Calculated properties

| Compound | Space group | Functional | Mean atomic volume [Å^3/atom] |
|---|---|---|---|
| La$_3$TaS$_7$ | P6$_3$ | r2SCAN | 25.3 |